Task: estimate the LAK on r2SCAN geometries result for an O atom (bonded to 1 In, 1 Ga and 1 Zn; to 1 In, 1 Ga and 2 Zn without the defect; 2.77 Å from the defect) at an O vacancy holding one H (charge +1; as H on metal; the missing O was bonded to 1 In, 2 Ga and 1 Zn; nearest metals Ga at 1.8 Å, In at 2.0 Å, Ga at 2.6 Å, Zn at 3.1 Å and Ga at 3.2 Å) in amorphous 3:2:1 indium-gallium-zinc oxide (remark: such values missed their lab check; a learned potential made the glass).
Answer: quadrupole coupling C_Q of ¹⁷O 4.66 MHz

Q: What does LAK on r2SCAN geometries give for an O atom (bonded to 3 Ga; 2.35 Å from the defect) at interstitial H (charge -1; as H on metal; nearest metals Zn at 1.7 Å, Ga at 1.7 Å, Ga at 2.6 Å, Ga at 2.6 Å and Ga at 3.3 Å) in Ga-Zn-O in the amorphous phase (Ga:Zn at. ratio 5:1) (remark: such values missed their lab check; a learned potential made the glass; usually not the lowest form at this charge)?
A: The quadrupole coupling C_Q of ¹⁷O is 5.04 MHz.

Q: What does HSE06 on r2SCAN geometries give for an O atom (bonded to 3 Ga; 2.72 Å from the defect) at an O vacancy (charge 0; the missing O was bonded to 3 Ga; nearest metals Ga at 1.4 Å, Ga at 1.6 Å, Ga at 2.3 Å, Ga at 3.1 Å and Ga at 3.6 Å) in am-Ga2O3 (remark: such values missed their lab check; a learned potential made the glass)?
A: The quadrupole coupling C_Q of ¹⁷O is 5.30 MHz.

Task: estimate the HSE06 on r2SCAN geometries result for an O atom (bonded to 4 Zn; 3.46 Å from the defect) at an O vacancy (charge +2; the missing O was bonded to 3 Zn; nearest metals Zn at 2.1 Å, Zn at 2.7 Å, Zn at 2.7 Å, Ga at 3.2 Å and Zn at 3.3 Å) in Ga-Zn-O in the amorphous phase (Ga:Zn at. ratio 1:2) (remark: such values missed their lab check; a learned potential made the glass; includes a lasting rearrangement of the glass).
Answer: quadrupole coupling C_Q of ¹⁷O 5.94 MHz

Task: estimate the HSE06 on r2SCAN geometries result for an O atom (bonded to 2 In and 2 Zn; 2.99 Å from the defect) at an O vacancy holding one H (charge +1; as H on metal; the missing O was bonded to 2 In and 2 Zn; nearest metals Zn at 1.9 Å, In at 2.1 Å, Zn at 2.6 Å, In at 3.0 Å and In at 3.6 Å) in In-Zn-O in the amorphous phase (In:Zn at. ratio 1:1) (remark: such values missed their lab check; a learned potential made the glass).
Answer: quadrupole coupling C_Q of ¹⁷O 1.97 MHz

Task: estimate the LAK on r2SCAN geometries result for an O atom (bonded to 2 Ga and 1 Zn; 3.04 Å from the defect) at interstitial H (charge -1; as a hydroxyl; nearest metals Zn at 2.6 Å, Zn at 2.7 Å, In at 3.0 Å, Ga at 3.5 Å and In at 3.8 Å) in low-density a-InGaZnO4 (ρ = 4.75 g/cm³) (remark: such values missed their lab check; a learned potential made the glass; the structure isn't a minimum in HSE06; metals trap two of the electrons, and in HSE06 such forms are almost never as stable as charge +1; includes a lasting rearrangement of the glass).
Answer: quadrupole coupling C_Q of ¹⁷O 5.06 MHz

Task: estimate the r2SCAN result for an O atom (bonded to 2 In and 1 Ga; 2.48 Å from the defect) at an O vacancy (charge +2; the missing O was bonded to 4 In; nearest metals In at 2.3 Å, In at 2.3 Å, In at 2.5 Å, In at 2.7 Å and Ga at 3.8 Å) in amorphous In-Ga oxide (In:Ga = 2:1) (remark: such values missed their lab check; a learned potential made the glass).
Answer: quadrupole coupling C_Q of ¹⁷O 5.21 MHz and field-gradient asymmetry η 0.87

Q: What does LAK on r2SCAN geometries give for an O atom (bonded to 2 In and 1 Ga at 1.93 to 2.19 Å) in amorphous 3:1:1 indium-gallium-zinc oxide (pristine structure from quench run 7) (remark: such values missed their lab check; a learned potential made the glass)?
A: The quadrupole coupling C_Q of ¹⁷O is 4.10 MHz.

Q: What does HSE06 on r2SCAN geometries give for an O atom (bonded to 3 In and 1 Ga; 2.91 Å from the defect) (the lower in coupling of 2 such) at an O vacancy holding one H (charge +1; as H on metal; the missing O was bonded to 4 In; nearest metals In at 2.2 Å, In at 2.4 Å, In at 2.6 Å, In at 2.7 Å and Ga at 2.9 Å) in In-Ga-O in the amorphous phase (In:Ga at. ratio 3:1) (remark: such values missed their lab check; a learned potential made the glass; the sign means little, as η is near 1)?
A: The quadrupole coupling C_Q of ¹⁷O is -3.11 MHz.

Task: estimate the LAK on r2SCAN geometries result for an O atom (bonded to 2 Ga and 1 Zn at 1.83 to 1.93 Å) (the lower in coupling of 2 such) in Ga-Zn-O in the amorphous phase (Ga:Zn at. ratio 2:1) (pristine structure from quench run 8) (remark: such values missed their lab check; a learned potential made the glass).
Answer: quadrupole coupling C_Q of ¹⁷O 4.44 MHz

Task: estimate the LAK on r2SCAN geometries result for an O atom (bonded to 2 Ga and 1 Zn; 3.11 Å from the defect) at an O vacancy (charge 0; the missing O was bonded to 1 In, 1 Ga and 1 Zn; nearest metals Ga at 1.5 Å, In at 1.8 Å, Zn at 2.5 Å, Ga at 3.3 Å and Ga at 3.5 Å) in amorphous 1:4:1 indium-gallium-zinc oxide (remark: such values missed their lab check; a learned potential made the glass).
Answer: quadrupole coupling C_Q of ¹⁷O 5.33 MHz

Q: What does r2SCAN give for an O atom (bonded to 4 In; 3.21 Å from the defect) at an O vacancy holding one H (charge +1; as H on metal; the missing O was bonded to 4 In; nearest metals In at 2.3 Å, In at 2.4 Å, In at 2.5 Å, In at 2.6 Å and In at 3.5 Å) in am-In2O3 (remark: such values missed their lab check; a learned potential made the glass)?
A: The quadrupole coupling C_Q of ¹⁷O is 2.18 MHz and the field-gradient asymmetry η is 0.37.

Task: estimate the r2SCAN with semicore states result for an O atom (bonded to 3 In and 1 Zn at 2.06 to 2.30 Å) in In-Zn-O in the amorphous phase (In:Zn at. ratio 5:1) (pristine structure from quench run 7) (remark: such values missed their lab check; a learned potential made the glass).
Answer: quadrupole coupling C_Q of ¹⁷O -1.62 MHz

Task: estimate the HSE06 on r2SCAN geometries result for an O atom (bonded to 3 In and 1 Zn; 3.27 Å from the defect) at an O vacancy with one H 2.9 Å away (charge -1; as H on metal; the missing O was bonded to 2 In, 1 Ga and 1 Zn; the metals nearest to the vacant site are Ga at 1.6 Å, In at 1.9 Å, Zn at 2.3 Å, In at 2.3 Å and Zn at 3.0 Å) in amorphous In-Ga-Zn oxide (In:Ga:Zn = 2:1:1) (remark: such values missed their lab check; a learned potential made the glass; it may ionize in a larger cell; metals trap two of the electrons, and in HSE06 such forms are almost never as stable as charge +1).
Answer: quadrupole coupling C_Q of ¹⁷O 1.22 MHz

Task: estimate the LAK on r2SCAN geometries result for an O atom (bonded to 1 In and 3 Zn; 3.27 Å from the defect) at an O vacancy holding one H (charge -1; as H on metal; the missing O was bonded to 1 In and 3 Zn; nearest metals In at 1.6 Å, Zn at 2.0 Å, Zn at 2.0 Å, Zn at 2.2 Å and Zn at 3.1 Å) in amorphous 2:1:3 indium-gallium-zinc oxide (remark: such values missed their lab check; a learned potential made the glass; it may ionize in a larger cell; metals trap two of the electrons, and in HSE06 such forms are almost never as stable as charge +1).
Answer: quadrupole coupling C_Q of ¹⁷O 2.80 MHz

Task: estimate the r2SCAN result for an O atom (bonded to 1 In and 3 Zn; 2.73 Å from the defect) at an O vacancy (charge 0; the missing O was bonded to 1 In and 3 Zn; nearest metals Zn at 1.6 Å, In at 1.6 Å, Zn at 2.2 Å, Zn at 2.8 Å and In at 3.3 Å) in In-Zn-O in the amorphous phase (In:Zn at. ratio 1:2) (remark: such values missed their lab check; a learned potential made the glass; it may ionize in a larger cell).
Answer: quadrupole coupling C_Q of ¹⁷O -3.48 MHz and field-gradient asymmetry η 0.86

Task: estimate the LAK on r2SCAN geometries result for an O atom (bonded to 3 Ga and 1 Zn; 3.11 Å from the defect) at an O vacancy (charge 0; the missing O was bonded to 2 Ga and 1 Zn; nearest metals Ga at 1.5 Å, Ga at 1.7 Å, Ga at 3.5 Å, Ga at 3.6 Å and Zn at 3.6 Å) in Ga-Zn-O in the amorphous phase (Ga:Zn at. ratio 1:1) (remark: such values missed their lab check; a learned potential made the glass; includes a lasting rearrangement of the glass).
Answer: quadrupole coupling C_Q of ¹⁷O 3.84 MHz

Task: estimate the LAK on r2SCAN geometries result for an O atom (bonded to 1 In, 1 Ga and 1 Zn; 3.93 Å from the defect) at interstitial H (charge +1; as a hydroxyl; nearest metals Zn at 2.3 Å, Ga at 2.6 Å, Ga at 2.7 Å, In at 2.9 Å and Zn at 2.9 Å) in amorphous 1:1:4 indium-gallium-zinc oxide (remark: such values missed their lab check; a learned potential made the glass).
Answer: quadrupole coupling C_Q of ¹⁷O 4.60 MHz

Task: estimate the LAK on r2SCAN geometries result for an O atom (bonded to 3 In; 2.98 Å from the defect) at an O vacancy (charge +2; the missing O was bonded to 3 In; nearest metals In at 2.3 Å, In at 2.3 Å, In at 2.4 Å, Zn at 3.1 Å and In at 3.6 Å) in In-Zn-O in the amorphous phase (In:Zn at. ratio 2:1) (remark: such values missed their lab check; a learned potential made the glass).
Answer: quadrupole coupling C_Q of ¹⁷O 5.39 MHz

Task: estimate the r2SCAN result for an O atom (neighbours Zn at 1.91 Å (which has 4 O), Zn at 1.96 Å (5 O), Zn at 2.03 Å (4 O), Zn at 2.05 Å (4 O); 2.58 Å from the defect) at interstitial H (charge -1; as H on metal; nearest metals Zn at 1.8 Å, Zn at 1.8 Å, Zn at 2.5 Å, Zn at 2.7 Å and In at 3.0 Å) in amorphous 1:1:2 indium-gallium-zinc oxide (remark: such values missed their lab check; a learned potential made the glass; usually not the lowest form at this charge; the sign means little, as η is near 1).
Answer: quadrupole coupling C_Q of ¹⁷O 1.82 MHz and field-gradient asymmetry η 0.96

Task: estimate the HSE06 on r2SCAN geometries result for an O atom (bonded to 3 In and 1 Ga; 2.99 Å from the defect) at interstitial H (charge +1; as a hydroxyl; nearest metals Ga at 2.5 Å, In at 2.6 Å, In at 2.9 Å, Ga at 3.1 Å and Ga at 3.2 Å) in amorphous In-Ga oxide (In:Ga = 1:1) (remark: such values missed their lab check; a learned potential made the glass).
Answer: quadrupole coupling C_Q of ¹⁷O -2.71 MHz

Q: What does LAK on r2SCAN geometries give for an O atom (bonded to 1 In and 2 Ga at 1.88 to 2.21 Å) in amorphous In-Ga-Zn oxide (In:Ga:Zn = 2:3:1) (defect-free, quenched sample 3) (remark: such values missed their lab check; a learned potential made the glass)?
A: The quadrupole coupling C_Q of ¹⁷O is 3.59 MHz.

Q: What does LAK on r2SCAN geometries give for an O atom (bonded to 1 Ga and 3 Zn at 1.85 to 2.16 Å) in amorphous 1:3:6 indium-gallium-zinc oxide (pristine structure from quench run 5) (remark: such values missed their lab check; a learned potential made the glass)?
A: The quadrupole coupling C_Q of ¹⁷O is 2.96 MHz.

Task: estimate the LAK on r2SCAN geometries result for an O atom (bonded to 1 In and 2 Ga at 1.85 to 2.08 Å) in In-Ga-O in the amorphous phase (In:Ga at. ratio 1:5) (pristine structure from quench run 3) (remark: such values missed their lab check; a learned potential made the glass).
Answer: quadrupole coupling C_Q of ¹⁷O 5.15 MHz

Q: What does LAK on r2SCAN geometries give for an O atom (bonded to 3 In and 1 Zn at 2.01 to 2.24 Å) in amorphous 2:1:2 indium-gallium-zinc oxide (pristine structure from quench run 6) (remark: such values missed their lab check; a learned potential made the glass; the sign means little, as η is near 1)?
A: The quadrupole coupling C_Q of ¹⁷O is -2.19 MHz.

Q: What does r2SCAN give for an O atom (bonded to 1 In and 2 Ga; 3.28 Å from the defect) at an O vacancy holding one H (charge +1; as H on metal; the missing O was bonded to 1 In and 3 Ga; nearest metals Ga at 1.9 Å, Ga at 1.9 Å, Ga at 2.2 Å, In at 2.3 Å and Ga at 3.4 Å) in In-Ga-O in the amorphous phase (In:Ga at. ratio 1:2) (remark: such values missed their lab check; a learned potential made the glass)?
A: The quadrupole coupling C_Q of ¹⁷O is 5.28 MHz and the field-gradient asymmetry η is 0.17.

Q: What does HSE06 on r2SCAN geometries give for an O atom (bonded to 2 In and 2 Zn; 3.43 Å from the defect) at an O vacancy holding one H (charge +1; as H on metal; the missing O was bonded to 4 Zn; nearest metals Zn at 1.9 Å, Zn at 2.0 Å, Zn at 2.1 Å, Zn at 2.1 Å and Zn at 3.5 Å) in In-Zn-O in the amorphous phase (In:Zn at. ratio 1:5) (remark: such values missed their lab check; a learned potential made the glass)?
A: The quadrupole coupling C_Q of ¹⁷O is 1.55 MHz.

Task: estimate the HSE06 on r2SCAN geometries result for an O atom (bonded to 4 In and 1 Zn; 3.44 Å from the defect) at two interstitial H from a split H2 (charge 0; as one H on metal and a hydroxyl; the metals nearest to either H are Zn at 1.7 Å, Zn at 2.0 Å, In at 2.5 Å, In at 2.6 Å and In at 2.6 Å) in amorphous 5:1:3 indium-gallium-zinc oxide (remark: such values missed their lab check; a learned potential made the glass).
Answer: quadrupole coupling C_Q of ¹⁷O 3.40 MHz

Task: estimate the LAK on r2SCAN geometries result for an O atom (bonded to 3 Ga; 3.24 Å from the defect) at interstitial H (charge +1; as a hydroxyl; nearest metals Ga at 2.3 Å, Ga at 2.6 Å, In at 2.7 Å, Ga at 2.8 Å and In at 3.0 Å) in amorphous 1:2:1 indium-gallium-zinc oxide (remark: such values missed their lab check; a learned potential made the glass).
Answer: quadrupole coupling C_Q of ¹⁷O 5.05 MHz

Q: What does HSE06 on r2SCAN geometries give for an O atom (bonded to 3 In and 1 Zn; 3.54 Å from the defect) at interstitial H (charge +1; as a hydroxyl; nearest metals Zn at 2.4 Å, In at 2.5 Å, In at 2.6 Å, In at 2.7 Å and In at 3.0 Å) in amorphous 5:1:6 indium-gallium-zinc oxide (remark: such values missed their lab check; a learned potential made the glass; the structure isn't a minimum in HSE06)?
A: The quadrupole coupling C_Q of ¹⁷O is 3.37 MHz.

Task: estimate the LAK on r2SCAN geometries result for an O atom (bonded to 3 In and 1 Zn; 1.93 Å from the defect) at interstitial H (charge -1; as a hydroxyl; nearest metals In at 2.5 Å, In at 2.6 Å, Zn at 2.6 Å, Zn at 2.7 Å and Zn at 2.7 Å) in amorphous 3:1:2 indium-gallium-zinc oxide (remark: such values missed their lab check; a learned potential made the glass; metals trap two of the electrons, and in HSE06 such forms are almost never as stable as charge +1; includes a lasting rearrangement of the glass).
Answer: quadrupole coupling C_Q of ¹⁷O -2.10 MHz